DFT results

## HfIrCuSn intermetallic (space group F-43m)
DFT-r2SCAN results
density: 13.78 g/cm³
cohesive energy: 5.65 eV/atom

## SrLaInSeS$_3$ (space group Pmc2$_1$)
r2SCAN+rVV10 results
density: 4.79 g/cm³
energy above competing phases: 47 meV/atom
cohesive energy: 4.82 eV/atom

## zinc indium niobium nitride (Zn$_2$InNbN$_4$) (space group I-42m)
r2SCAN+rVV10 results
density: 6.25 g/cm³
energy above competing phases: 10 meV/atom
cohesive energy: 4.52 eV/atom

## cobalt germanide (Co$_3$Ge$_4$) (space group C2/m)
DFT-r2SCAN results
density: 7.90 g/cm³
energy above competing phases: 76 meV/atom
cohesive energy: 4.24 eV/atom
states at Fermi level: 0.52 per eV per atom

## Mo4NiGe3 (space group I4/mcm)
DFT-r2SCAN results
density: 9.53 g/cm³
energy above competing phases: 45 meV/atom
cohesive energy: 4.99 eV/atom
states at Fermi level: 0.50 per eV per atom

## MnO2 (space group Pnma)
r2SCAN+U results
density: 4.63 g/cm³
energy above competing phases: 30 meV/atom
measured: MnO2 (pyrolusite, P42/mnm): density 5 g/cm³

## SrSnBi$_2$ intermetallic (space group P4/mmm)
r2SCAN+rVV10 results
density: 8.48 g/cm³
energy above competing phases: 80 meV/atom
cohesive energy: 3.09 eV/atom
states at Fermi level: 0.55 per eV per atom

## sodium lanthanum molybdenum oxide (Na$_3$LaMo$_4$O$_{12}$) (space group Im-3)
DFT-r2SCAN results
density: 5.56 g/cm³
energy above competing phases: 20 meV/atom
cohesive energy: 5.55 eV/atom
states at Fermi level: 0.12 per eV per atom

## KW6N9 (space group P-62m)
DFT-r2SCAN results
density: 9.97 g/cm³
energy above competing phases: 122 meV/atom
cohesive energy: 6.18 eV/atom
states at Fermi level: 0.29 per eV per atom

## NaLu2CuSe4 (space group R3m)
r2SCAN+rVV10 results
density: 6.77 g/cm³
energy above competing phases: 17 meV/atom
cohesive energy: 4.78 eV/atom

## Ca$_3$HgSn$_2$As$_2$Se$_2$ (space group P-3m1)
r2SCAN+rVV10 results
density: 5.32 g/cm³
cohesive energy: 3.80 eV/atom

## palladium boride (Pd$_4$B) (space group Fdd2)
DFT-r2SCAN results
density: 10.61 g/cm³
energy above competing phases: 14 meV/atom
cohesive energy: 4.75 eV/atom
states at Fermi level: 0.34 per eV per atom